According to r2SCAN+rVV10, SbI₂Br₃Cl₆ [C2/m] has a band centre from the valence band top (filled shells, Br 4p) of -1.95 eV, an electrons per atom (filled shells, Cl 3p) of 5.4 and a band centre from the valence band top (filled shells, Cl 3p) of -1.65 eV. According to r2SCAN+rVV10, PuCdKTe₃ [Cmcm] has a band centre from the valence band top (filled shells, Pu 5f) of -0.88 eV, an electrons per atom (filled shells, Te 5s) of 1.7, a band centre from the valence band top (filled shells, Te 5s) of -10.82 eV, an electrons per atom (filled shells, Te 5p) of 4.7 and a band centre from the valence band top (filled shells, Te 5p) of -2.20 eV. According to r2SCAN+rVV10, Pb₂PoI₂ [R3̄m] has a band centre from the valence band top (filled shells, I 5p) of -2.04 eV. At the r2SCAN+U+rVV10 level, VSnRbCl₆ [P312] shows a band centre from the valence band top (filled shells, V 3d) of -2.48 eV, an electrons per atom (filled shells, Cl 3p) of 5.5 and a band centre from the valence band top (filled shells, Cl 3p) of -3.10 eV. According to r2SCAN+rVV10, In₂Cs₄S₅ [P1̄] has a band centre from the valence band top (filled shells, S 3p) of -1.18 eV. At the r2SCAN+rVV10 level, GdAt₂Cl [C2/m] shows a band centre from the valence band top (filled shells, Cl 3p) of -3.41 eV. According to r2SCAN+rVV10, KYZnCl6 [P-31c] has a band centre from the valence band top (filled shells, Cl 3p) of -1.09 eV. At the r2SCAN+rVV10 level, Ga₂TeSe₄ [I4/m] shows a band centre from the valence band top (filled shells, Te 5p) of -2.28 eV, an electrons per atom (filled shells, Se 4p) of 4.4 and a band centre from the valence band top (filled shells, Se 4p) of -2.70 eV.